DFT results

According to optPBE-vdW, a neutral Ga-on-Sc antisite in ScNi4Ga [Cmmm] (36-atom cell) has an electronic density of states near the Fermi level (within about 0.4 eV) of 0.706 states/eV per atom. At the BEEF-vdW level, Mg4Pt2PdAu [R-3m] shows an electronic density of states near the Fermi level (within about 0.2 eV) of 0.359 states/eV per atom. At the r2SCAN level, the point defect Cu(Ir) (14-fold site) in RuIr2NiAl4 [P4mm] (1 of 8 replaced) shows a unit cell dimension a of 2.984 Å, a length of lattice vector c of 11.64 Å, an average distance from the impurity site to the 14 nearest atoms of 2.741 Å and a relative change in mean atomic volume of -0.062 %. At the PBEsol level, the (100) surface of BaPdP [I41md] (10.9 Å film) shows an E_surf of 0.89 J/m^2. According to HSE06, Sb substituting for As in Rb2GeAs2 [Ibam] (1 in 12) has a unit cell dimension a of 7.398 Å, a b of 14.03 Å, a length of lattice vector c of 6.671 Å, an average distance from the impurity site to the 2 nearest atoms of 2.656 Å and a relative change in mean atomic volume of 1.679 %. According to MACE-MPA-0 (machine-learned potential), Sn2SeSO10 [C2] has a speed of sound (shear waves, polycrystal) of 2.657 km/s and a θD from the mean sound velocity of 360.7 K. According to PBEsol+DMFT, RbMnBr3 [P63/mmc] (remark: not the ground state) has a largest long-lived d-shell local moment in the paramagnetic state of 4.858 Bohr magnetons and a maximum short-time (τ = 0) d-shell moment of 4.872 Bohr magnetons. According to M06-HF, orthorhombic Bi2SiO5 [Cmc21] has a calculated band gap of 10.26 eV. According to HSE12, GeSi11 [R3] has a calculated largest Eg near the Fermi energy of 1.155 eV and a calculated energy of the lowest unoccupied state relative to the highest occupied state of 1.155 eV. According to r2SCAN, the (11-20) surface of Au2SnBi [P-6m2] (8.9 Å film) has a mean NN distance of 2.821 Å, a film thickness t from the outermost nuclear positions of 7.050 Å and a separation of the closest pair of atoms of 2.774 Å. At the r2SCAN level, a thin film exposing the (100) face of Ag5Al3 (approximately 9 Å in thickness, {103}-oriented with respect to the parent tetragonal axes) shows an electronic density of states near the Fermi level (within about 0.2 eV) of 0.316 states/eV per atom. At the optB86b-vdW level, Ti2Sn6S2AsSe13 [Cm] shows an electronic density of states near the Fermi level (within about 0.4 eV) of 0.329 states/eV per atom. According to r2SCAN, the point defect Cu(i)[0] in LaSc3O6 [R3] (simulation box of 40 atoms) has a cell spin magnetic moment of 1 Bohr magnetons and a maximum atom-resolved spin moment of 0.242 Bohr magnetons. At the r2SCAN level, a neutral As vacancy in Rb2NaAsF6 [Fm-3m] (40-atom cell, from the pure elements) (remark: doubtful: it includes the strain energy of another functional's geometry) shows a defect formation enthalpy ΔHf of 4.57 eV. At the r2SCAN level, Ga7N3P4 [Cm] shows a unit cell dimension a of 6.197 Å, a b of 3.578 Å and a length of lattice vector c of 20.65 Å. At the vdW-DF-cx level, a thin film exposing the (001) face of Y3Cu2Zn4 (~8 Å thick, indexed on the ordered crystal's axes) shows a work function Φ of 2.85 eV.